First-principles data

When substitutional N on the O site complexed with substitutional Ti on the Hf site in HfSiO4 (#141) (charge-state-specific ground-state geometry) is calculated with HSE06 hybrid DFT (remark: not checked against measurements), the minimum principal component of the elastic dipole tensor, charge state +1, Fermi level at the valence band maximum (positive for expansion) is -9.1 eV, the median eigenvalue of Pij for q = +1 and EF = Ev (positive = lattice expansion) is -3.8 eV and the elastic dipole tensor, max. principal value (q = +1, EF at VBM, > 0 for expansion) is 1.1 eV.
We ran HSE06 hybrid DFT on substitutional Ge on the La site complexed with substitutional Zr on the La site in hexagonal La2O3 (charge-state-specific ground-state geometry) (remark: not checked against measurements) and found that its minimum principal component of the elastic dipole tensor, charge state +2, Fermi level at the valence band maximum (positive for expansion) is -17.3 eV, its median eigenvalue of Pij for q = +2 and EF = Ev (positive = lattice expansion) is -13.8 eV and its elastic dipole tensor, max. principal value (q = +2, EF at VBM, > 0 for expansion) is 4.9 eV.
We ran r2SCAN meta-GGA on substitutional La on the Zr site complexed with substitutional Nb on the Zr site in monoclinic ZrO2 (charge-state-specific ground-state geometry) (remark: the pair may not be bound; the supercell may bias an open shell's anisotropy; not checked against measurements) and found that its minimum principal component of the elastic dipole tensor, charge state -2, Fermi level at the valence band maximum (positive for expansion) is 12.5 eV, its median eigenvalue of Pij for q = -2 and EF = Ev (positive = lattice expansion) is 17.6 eV and its elastic dipole tensor, max. principal value (q = -2, EF at VBM, > 0 for expansion) is 25.7 eV.
When substitutional Pt on the Sn site in rutile SnO2 (#136) (charge-state-specific ground-state geometry) is calculated with HSE06 hybrid DFT (remark: not checked against measurements), the lowest principal elastic dipole moment at charge 0 (positive sign: defect expands the lattice) is -5.7 eV, the middle principal value of the elastic dipole tensor Pij at q = 0 (positive = expands the crystal) is -4.5 eV and the highest principal component of the elastic dipole tensor, P_max (charge state 0, positive for expansion of the host) is -4.4 eV.